{"compound": "CdZnO₂", "space_group": "#156", "method": "r²SCAN", "nearest neighbours (Zn–O) [Å]": 1.94, "nearest neighbours (Cd–O) [Å]": 2.16}
{"compound": "Ba₄CaAl₅Sn", "space_group": "#187", "method": "r²SCAN", "states at Fermi level with spin-orbit coupling [per eV per atom]": 0.22}
{"compound": "KNiBr₃", "space_group": "#62", "method": "r²SCAN+U+rVV10", "formation energy [eV/atom]": -1.19}
{"compound": "BaSrCe₂O₆", "space_group": "#11", "method": "r²SCAN", "formation energy [eV/atom]": -3.42}
{"compound": "K₃LaSb₂O₆", "space_group": "#164", "method": "r²SCAN shifted to the HSE06 gap", "refractive index at long wavelengths": 1.85, "electronic permittivity": 3.42, "refractive index at 589 nm": 1.90, "birefringence at long wavelengths": 0.073, "birefringence at 589 nm": 0.093, "Abbe number": 21}
{"compound": "Ba2MgB2S6", "space_group": "C2/m", "method": "r²SCAN", "elastic constant (C44) [GPa]": 4.9, "elastic constant (C55) [GPa]": 13.1, "elastic constant (C66) [GPa]": 33.4, "elastic constant (C15) [GPa]": 3.2, "elastic constant (C25) [GPa]": -0.4, "elastic constant (C35) [GPa]": -3.1}
{"compound": "Co₄NiIn₅", "space_group": "#123", "method": "r²SCAN", "nearest neighbours (Co–In) [Å]": 2.69, "nearest neighbours (Ni–In) [Å]": 2.70}
{"compound": "Zr₃MnAl₃Ge₂", "space_group": "#189", "method": "r²SCAN", "plasma frequency [eV]": 1.81, "rms Fermi velocity [×10⁵ m/s]": 2.36, "resistivity times mean free path [×10⁻¹⁶ Ω m²]": 38.9, "lowest plasma frequency [eV]": 1.62, "highest plasma frequency [eV]": 2.13, "resistivity times mean free path along best axis [×10⁻¹⁶ Ω m²]": 27.4}
{"compound": "MnAu₂Zn₅", "space_group": "#139", "method": "r²SCAN", "states at the Fermi level per eV per atom of its element (Mn 3d)": 0.75, "states at the Fermi level per eV per atom of its element (Au 5d)": 0.054, "states at the Fermi level per eV per atom of its element (Zn 3d)": 0.007}
{"compound": "C₁₄H₁₁ClN₂O₄S", "space_group": "#4", "method": "r²SCAN+rVV10", "quadrupole coupling size (Cl) [MHz]": 70.8, "highest NQR line (Cl) [MHz]": 35.5}
{"compound": "PtBe12", "space_group": "I4/mmm", "method": "r²SCAN", "states at the Fermi level [per eV per atom]": 0.13}
{"compound": "HfZr₃In₂C₂", "space_group": "#156", "method": "r²SCAN", "states at the Fermi level [per eV per atom]": 0.25}